Computed values

Task: estimate the PBEsol ΔSCF on HSE06 geometries result for the mean line of the regular Hf atoms inside the amorphous HfO2 in a stack of a-La2O3 on a-HfO2 (remark: one small model of the interface).
Answer: Hf 4f binding energy measured from the amorphous La2O3 valence-band maximum minus that of gaseous HfF4 measured from the vacuum level -10.06 eV

Q: What does r²SCAN+rVV10//rev-vdW-DF2 give for the decomposition of surface-bound P2 to 2 surface-bound phosphorus atoms on the Mo(321) facet (remark: not checked against measurements)?
A: The reaction energy at infinite separation of the adsorbed species is -1.67 eV.

Task: estimate the rev-vdW-DF2 result for the band of the bend of OH bonded to Si (mixed with the Si-O stretch of OH bonded to Si; motion of the slab's own bonds; the 4th highest in wavenumber of 4 such; one mode per cell) at the reacting site before the step O-H* + Hf(NEtMe)4 → O-Hf(NEtMe)3* + HNEtMe on a-SiO2 surface at a coverage of 4.1 OH/nm² (cell area 1.5 nm²) (remark: not checked against measurements; one small patch, and a learned potential made the glass; less sure, as it couples to atoms that were held).
Answer: absolute IR intensity A per cell (E-field perpendicular to the surface) 15 km/mol

Task: estimate the LAK + Landauer transport result for the asymmetric 48.2° grain boundary (5 -7 1)/(-1 -1 1) (Σ15) in CsCl-type RuAl (remark: the same calculation in r2SCAN missed its lab check on pure metals' clean boundaries; a form of nearly equal energy has another resistance).
Answer: RA 1.58 fΩ m², mean electron reflectivity seen from the (5 -7 1) grain 68.0 %, mean electron reflectivity seen from the (-1 -1 1) grain 68.8 % and Landauer G/A 0.4317 ×10¹⁵ S/m²

Task: estimate the TASK on r²SCAN geometries result for Sb-doped 4H-SiC (P6₃mc, 1.3×10²¹ cm⁻³, 2.78% of Si sites substituted) (charge-neutral periodic doping, quasicubic site bonded to 4 carbon atoms, cell fixed to the undoped r2SCAN lattice, dopant site symmetry 3m, no spin-orbit interaction) (remark: not checked against measurements; another form is close in energy, and other methods may prefer it).
Answer: Fermi energy measured from the bottom of the conduction band for rigid filling of the undoped host bands with as many electrons 0.431 eV and N(E_F) of the undoped host with rigid bands filled to the same electron concentration 7.2e+21 per eV per cm³

Task: estimate the transition-state theory on rev-vdW-DF2//r²SCAN+rVV10 result for H2 adsorbed on a full inhibitor layer of 2,2,6,6-tetramethyl-3,5-heptanedione (enol) (bound by Hthd → C11H19O2* + ½ H2; 1.3 per nm²) on bare Cu(111) (1.48 nm² cell, gas at 10 Pa) (remark: r2SCAN+rVV10 missed its lab check on layers' densities and losses).
Answer: log10 of the equilibrium fractional coverage by the intact molecule at 250 °C, ignoring reactions -9.2

Task: estimate the r2SCAN result for the (31-44) boundary between twin-related grains of close-packed hexagonal Hf.
Answer: d_min(Hf-Hf) 2.80 angstrom

Q: What does dielectric-dependent range-separated hybrid r²SCAN give for single Au adatom on a freestanding 1T-HfSe2 monolayer (remark: such values missed their lab check)?
A: The E(+/0) - E_VBM is 1.47 eV, the E_CBM - E(+/0) is 0.58 eV, the absolute (+1/0) transition level (vacuum level = 0) is -5.02 eV, the E(0/-) - E_VBM is 1.58 eV, the E_CBM - E(0/-) is 0.47 eV and the absolute (0/-1) transition level (vacuum level = 0) is -4.91 eV.

Q: What does PBE0-D3(BJ)//ωB97X-D3(BJ) give for the gas-phase protolysis WCl6 + N2H4 → W(NH2NH)Cl5 + HCl (remark: the same calculation in ωB97M-V missed its lab check on activation energies)?
A: The enthalpic barrier at 298 K from infinitely separated reactants along the singlet reaction path is 37.3 kJ mol⁻¹.

Task: estimate the r²SCAN+rVV10 result for HfO2 (polar orthorhombic, No. 29) doped with La and Nb on 6.25% and 6.25% of the cation sites respectively ((001) film, ε_xx = ε_yy = 0%, single SQS cell (Hf28La2Nb2O64)).
Answer: cell volume per cation 33.78 Å3, average polar distortion amplitude per anion, measured from the fluorite positions 0.279 angstrom and mean biaxial stress (tension positive) 0.0 GPa

Task: estimate the r²SCAN-D4/SMD//B3LYP-D4 with 12 explicit outer waters result for the aqueous equilibrium [Pb(NH3)5]²⁺ + NH3 ⇌ [Pb(NH3)6]²⁺ (remark: the same calculation in ωB97M-V/SMD missed its lab check; the method's mean absolute error on like measurements is 1.9 log units; a species often fell apart among outer waters).
Answer: log10 K_assoc at T = 25 °C -5.1

Q: What does r2SCAN give for an O atom (bonded to 2 In and 2 Zn; 3.52 Å from the defect) at an O vacancy (charge +2; the missing O was bonded to 1 In, 1 Ga and 2 Zn; nearest metals Zn at 1.9 Å, In at 2.4 Å, Zn at 2.8 Å, Ga at 2.8 Å and Ga at 3.6 Å) in a-InGaZnO (In:Ga:Zn = 2:1:1) (remark: not checked against measurements; a learned potential made the glass; includes a lasting rearrangement of the glass; without the cell's charged background, about 0.2 eV higher per unit of positive charge; with the core hole its sign may differ)?
A: The initial-state O 1s core-level binding energy shift relative to the O average in the defect-free film is 0.47 eV and the ΔE_B(O 1s, initial state) with respect to the same site in the defect-free cell is 0.10 eV.

Task: estimate the HSE06 on r²SCAN geometries result for an additional tin atom in the amorphous SiO2 matrix (q = 0, average of the lowest-energy sites of the cells) (remark: not checked against measurements; a learned potential made the glass).
Answer: insertion energy relative to an isolated Sn atom -0.41 eV

Task: estimate the rev-vdW-DF2 result for the decomposition of surface-bound Si2 to 2 surface-bound silicon atoms on the Ru(10-15) facet (remark: this method missed its lab check; an adsorbate's atoms are at most weakly bonded to each other).
Answer: activation barrier relative to the adsorbed reactant 0.72 eV

Task: estimate the HSE06 result for WS2 (2H, freestanding monolayer, 2% biaxial compression) with N in place of one S atom (remark: not checked against measurements).
Answer: E_f (q = 0) relative to N2 gas and α-S 1.93 eV

Task: estimate the LAK on r²SCAN geometries result for an In atom (neighbours O at 2.06, 2.08, 2.11 and 2.39 Å; nearest metal Ga at 2.97 Å; 5.2 Å from the defect) at an O vacancy holding one H (charge 0; as H on metal; the missing O was bonded to 3 Ga; nearest metals Ga at 1.8 Å, Ga at 1.8 Å, Ga at 2.4 Å, Ga at 3.4 Å and Ga at 3.5 Å) in a-InGaO (In:Ga = 1:5) (remark: a learned potential made the glass; this form is never the stable one in HSE06).
Answer: s-channel spin population in the atom's projector augmented-wave sphere 0.058 electrons, p-orbital spin population in the atom's PAW sphere 0.057 electrons and on-site d spin population (PAW sphere) 0.009 electrons

Q: What does scalar-relativistic r²SCAN give for a neutral Zn atom interacting with a neutral Bi atom in vacuum (energies in the center-of-mass system, collision at zero impact parameter, lowest state found) (remark: not checked against measurements; lacks spin-orbit coupling, which matters here)?
A: The classical turning point at 1 eV is 2.154 angstrom, the classical turning point at 3 eV is 1.944 angstrom, the classical turning point at 10 eV is 1.686 angstrom, the classical turning point at 30 eV is 1.433 angstrom and the classical turning point at 100 eV is 1.160 angstrom.

Q: What does rev-vdW-DF2 give for SiClF2 adspecies on the Si termination of Mo3Si(110)?
A: The d(Si_ads–Mo_surf), shortest is 2.49 angstrom, the d(Cl_ads–Mo_surf), shortest is 2.63 angstrom, the adsorbate F–Si bond length is 1.61 angstrom and the adsorbate Si–Cl bond length is 2.27 angstrom.

Q: What does RPBE//rev-vdW-DF2 give for C2H4 adsorbed on Rh(211) (remark: the same calculation in rev-vdW-DF2 missed its lab check)?
A: The adsorption energy E_ads (negative = bound) is -0.93 eV and the formation energy (reference species: CH4(g), H2(g)) is 1.50 eV.

Task: estimate the optB88-vdW//r²SCAN+rVV10 result for MoO2Cl2 adsorbed on a full inhibitor layer of bis(dimethylamino)dimethylsilane (bound by SiMe2(NMe2)2 → SiC4H12N* + C2H6N*; 1.1 per nm²) on pristine TiN(100) (1.78 nm² supercell) (remark: not checked against measurements).
Answer: molecular adsorption energy, E(surface + molecule) − E(surface) − E(molecule) -3.66 eV

Task: estimate the rev-vdW-DF2 result for Al(C2H5)2Cp adsorbed on Al/Sc-terminated Al3Sc(111) (remark: this method missed its lab check).
Answer: formation energy (against Al(C2H5)2Cp(g)) -1.58 eV and formation energy referenced to solid Al and gas-phase CH4 and H2 7.05 eV

Q: What does PBEsol give for Zn at the Cu/TaN coincidence phase boundary, (111) plane of Cu against the N-terminated (0001) plane of WC-type TaN (Γ = 1/0.66 atoms/nm², 4:3 interface supercell, twisted by 30°, TaN lattice strained -0.6% and -0.6%) (remark: the same calculation in r2SCAN missed its lab check; an idealized interface, with no sites tried inside the TaN; the fracture surfaces are metastable)?
A: The solute-induced change in the work of separation per solute atom in the Rice-Wang model, solute on the TaN side after fracture (negative = embrittling) is 0.25 eV.

Task: estimate the rev-vdW-DF2 result for Al(N(CH3)2) on the Al/Co-terminated CoAl(110) surface (remark: this method missed its lab check).
Answer: formation energy (reference phases: Al(s), CH4(g), NH3(g), H2(g)) 0.00 eV

Task: estimate the r2SCAN result for P on the Ga site in zinc-blende gallium arsenide (total magnetization (μB): 1 for q = +1, 0 for q = 0, metastable minimum for q = 0) (remark: the same atoms are lower as another defect).
Answer: generalised configuration coordinate offset ΔQ between the +1 and 0 charge states 1.84 amu^½ Å and largest shift in atomic position between the relaxed +1 and 0 charge states 0.08 angstrom

Q: What does B3LYP-D4/C-PCM with no outer waters give for the uncharged aqueous species [TiO(H2P2O7)(H2O)3] (distorted octahedral, singlet, ligand bound by 2 phosphoryl O, protonated at phosphoryl O ×2; ligand, in any protonation state: pyrophosphate)?
A: The max. harmonic vib. freq. is 3821 1/cm.

Q: What does PBE0-D3(BJ)//ωB97X-D3(BJ) give for the reactant complex of the gas-phase ligand exchange SiH3N(CH3)2 + Zn(C2H5)2 → SiH2(CH2CH3)(N(CH3)2) + ZnH(C2H5) (singlet) (remark: not checked against measurements)?
A: The H_rel (298 K, separated reactants as zero) is -27.7 kJ mol⁻¹.

Q: What does RPBE//r²SCAN+rVV10 give for the reaction N-H* + RuCp2 → N-Ru(C5H5)* + CpH (first ligand exchange) on β-Si3N4(0001) with 6.0 NH2 and 6.0 NH per nm² (1.50 nm² cell) (remark: r2SCAN+rVV10 missed its lab check on barriers)?
A: The activation energy from the adsorbed state is 3.31 eV, the TS energy vs. separated reactants is 3.53 eV, the reverse activation energy from the adsorbed products is 0.44 eV and the overall barrier height, largest energy difference between any state and a later, higher one, counting desorption is 3.53 eV.

Task: estimate the DD-RSH-CAM result for As on O's site in rutile SnO2 (space group P42/mnm) (remark: an unsure finite-size correction; the host's gap may be too wide; this method missed its lab check).
Answer: E_CBM - E(5+/3+) 1.25 eV

Q: What does HSE06//r²SCAN+rVV10 give for the reaction O(surface) + 2 HF(g) → 2 F(surface) + H2O(g) on initially bare (110)-oriented rutile TiO2 after replacement of 1.7 × 10¹⁴ O atoms/cm² with 2 F per atom removed (1.15 nm² surface cell) (remark: not checked against measurements; a rebuilt layer, which a real surface needn't reach; sensitive to the slab's thickness)?
A: The ΔE_r averaged over coverage from 0 to this value is -1.74 eV and the mean ΔE_rxn from 0.9 nm⁻² up to this coverage is -1.66 eV.

Q: What does harmonic transition-state theory on r²SCAN+rVV10//rev-vdW-DF2 give for MoO(OH)Br2* → MoOBr2* + OH* on Si-terminated tetragonal MoSi2(112) (remark: the same calculation in rev-vdW-DF2 missed its lab check on barriers; the surface itself rearranges)?
A: The log10 of the forward rate constant in s⁻¹ at 200 °C is 11.6, the log10 of the forward rate constant in s⁻¹ at 300 °C is 11.8, the log10 of the forward rate constant in s⁻¹ at 400 °C is 12.0 and the log10 of the reverse rate coefficient in s⁻¹ per surface site at 300 °C, for unit coverages of the reacting species is 4.1.

Q: What does r2SCAN give for an In atom (bonded to 4 O; 2.58 Å from the defect) at interstitial H (charge -1; as a hydroxyl; nearest metals Ga at 2.5 Å, Zn at 2.5 Å, In at 2.6 Å, In at 2.6 Å and Zn at 3.3 Å) in InGaZnO4 quenched into the amorphous state at 3 K ps⁻¹ (remark: not checked against measurements; a learned potential made the glass; it may ionize in a larger cell; metals trap two of the electrons, and in HSE06 such forms are almost never as stable as charge +1; without the cell's charged background, about 0.2 eV higher per unit of positive charge; with the core hole its sign may differ)?
A: The initial-state In 1s core-level binding energy shift relative to the In average in the defect-free film is -0.26 eV and the ΔE_B(In 1s, initial state) with respect to the same site in the defect-free cell is -0.20 eV.

Task: estimate the HSE06 result for Cl on O's site next to a vacancy of O in alpha-Al2O3 (space group R-3c) (in its lowest form at each charge) (remark: not checked against measurements).
Answer: E(+/0) - E_VBM 6.67 eV, shift per unit pressure of the (+1/0) defect level measured from the valence band edge, E_T − E_V 22 meV/GPa and linear pressure coefficient of E_CBM − ε(+1/0) 29 meV/GPa